Formula; Symmetry; Case; Functional; Remark; IP [eV]
As2GaIn2Sb(010) slab; Imm2, #44; 19.6 Å film; HSE03; -; 4.8
In2SeS; P-3m1; sheet, 2 layers; PBE+D3; -; 5.8
BrPZn2; P3m1, #156; sheet, 2 layers; r²SCAN+D3(BJ); -; 4.1
MgCdSe2; P3m1; (11-20) surface, 4.3 Å film; PBE; -; 6.2
S3Sb4Se3; Pmc21, #26; sheet, 1 layer; PBE+D3(BJ); doubtful; 5.5
GeN4Si2(010) slab; P21/m, #11; 7.4 Å film; PBEsol; -; 5.9
LiN3Si2; -; (110) film, about 9 Å thick (on the ordered crystal's own axes), with Ag for the outermost Li; PBE; -; 4.7
MgPb2SeTe2(110) slab; I4mm, #107; 6.3 Å film; r2SCAN; -; 4.7
α-CsHF2; I4/mcm; (100) surface, 6.1 Å film; PBEsol; -; 7.6
cubic Na3SbSe4(001) slab; -; 18.5 Å film; revPBE+D3(BJ); -; 5.7
hexagonal-diamond Ge(11-20) slab; -; 8.0 Å film, hydrogen-capped; PBE; -; 4.6
BiSbSnTe4; -; neutral tellurium vacancy (next to 3 Bi and 3 Sn) in a sheet, 28-atom cell; PBE; doubtful; 4.5